Computed values

formula & symmetry & method & V/N [Å3/atom] \\
\hline
NbSSe & Cm & PBE+D3(BJ) & 19.8 \\